First-principles data

diamond cubic Si in Fd-3m, Au on Si's site next to interstitial H, charge 0, spin 1, about Cs symmetry, nucleus: Si with 4 Si at 2.36 to 2.37 Å, 6.01 Å from the atom with the most spin, mean of 2 alike; HSE06 (remark: the ground state is unsure; the isotropic part lacks core polarization); ²⁹Si HFC A_xx (principal value of smallest magnitude): -8.27 MHz; median-magnitude eigenvalue of A(²⁹Si): -8.54 MHz; largest-magnitude principal component of A(²⁹Si): -15.1 MHz
4H-carborundum, complex formed by an O substitutional on C and an O substitutional on C, 4H polytype, charge +1, spin 1/2, on the hexagonal site of C and the hexagonal site of C, about C1 symmetry, nucleus: Si with 3 C at 1.86 to 1.93 Å and 1 Si at 2.36 Å, 3.25 Å from the atom with the most spin; HSE06 (remark: this charge is never the stable one; the isotropic part lacks core polarization); ²⁹Si HFC A_xx (principal value of smallest magnitude): 27.9 MHz; median-magnitude eigenvalue of A(²⁹Si): 31.8 MHz; largest-magnitude principal component of A(²⁹Si): 38.7 MHz